At the r²SCAN level, an O atom (bonded to 3 In and 1 Ga; to 2 In and 1 Ga without the defect; 2.58 Å from the defect) at an O vacancy holding one H (charge +1; as H on metal; the missing O was bonded to 2 Ga and 1 Zn; nearest metals Ga at 1.8 Å, Ga at 2.0 Å, Zn at 2.7 Å, Zn at 2.9 Å and Zn at 3.2 Å) in a-InGaZnO₄ model prepared by cooling at 3 K/ps (remark: such values missed their lab check; a learned potential made the glass) shows a ¹⁷O NMR quadrupolar coupling parameter C_Q of 3.33 MHz and a quadrupolar asymmetry parameter ηQ of 0.77.